GGA-PBEsol predicts that Be-doped m-HfO2 (P21/c), 3.12 cat% Be, with 1.56% compensating O vacancies (clamped to the polar phase's (111) plane at -2% biaxial strain, in its own lowest orientation, one quasi-random Hf31BeO63 cell) (remark: not checked against measurements; the monoclinic phase is strongly distorted) has a shortest edge of the pseudocubic cell of 5.044 Å, a middle edge of the pseudocubic cell of 5.122 Å and a longest edge of the pseudocubic cell of 5.302 Å.
r²SCAN predicts that t-phase (P42/nmc) Hf0.5Zr0.5O2 with Sr dopants on 3.12% of cation sites and both compensating (1.56%) and uncompensated (3.12%) vacancies on the O sublattice (stress-free, one quasi-random Zr16Hf15SrO61 cell) (remark: not checked against measurements; the tetragonal cell is distorted, and is tetragonal only on average) has a shortest edge of the pseudocubic cell of 5.101 Å, a middle edge of the pseudocubic cell of 5.106 Å and a longest edge of the pseudocubic cell of 5.168 Å.
r²SCAN gives antipolar orthorhombic Pbca Hf0.5Zr0.5O2 with cation fractions of 9.38% aluminum and 9.38% vanadium (stress-free, one quasi-random Hf13Zr13Al3V3O64 cell) (remark: not checked against measurements) a shortest edge of the pseudocubic cell of 4.972 Å, a middle edge of the pseudocubic cell of 5.071 Å and a longest edge of the pseudocubic cell of 5.202 Å.
r2SCAN+rVV10 predicts that antipolar orthorhombic Pbca HfO2 with an erbium cation fraction of 6.25% and a compensating oxygen-vacancy concentration of 1.56% of O sites (clamped to the polar phase's (111) plane at +2% biaxial strain, in its own lowest orientation, one quasi-random Hf30Er2O63 cell) (remark: not checked against measurements) has a shortest edge of the pseudocubic cell of 5.084 Å, a middle edge of the pseudocubic cell of 5.106 Å and a longest edge of the pseudocubic cell of 5.265 Å.